[SG4] LaAg5Zn7 in C2, (100) surface, 13.7 Å film: work function = 4.02 eV